First-principles data

According to RPBE//rev-vdW-DF2, the reaction MeCpH* → (MeCp)* + H* on Ru(0001) (MeCpH: 1-methylcyclopentadiene) has an activation energy from the adsorbed reactant of 0.31 eV and an E_TS relative to the gas-phase reactant of -0.37 eV.

At the RPBE//rev-vdW-DF2 level, cleavage of hydrogen from surface-bound CH3CH2CHC, with CH3CHCHC and H both staying adsorbed, on C54-TiSi2(111) terminated by silicon shows an activation energy from the adsorbed reactant of 1.22 eV.

At the r²SCAN+rVV10//rev-vdW-DF2 level, bond cleavage in B2* to give 2 B* at the tetragonal MoSi2(112) surface terminated by Si atoms (remark: the same calculation in rev-vdW-DF2 missed its lab check; the surface itself rearranges; the barrier may be far too high, as the path may not begin at the reactant's lowest pose; only an estimate, as no saddle converged) shows an activation energy from the adsorbed reactant of 1.14 eV.

According to optB88-vdW//rev-vdW-DF2, the elementary step TiNI3* → TiNI2* + I* at the N/Ti-terminated (100) surface of TiN (remark: the same calculation in rev-vdW-DF2 missed its lab check) has an activation energy from the adsorbed reactant of 0.30 eV.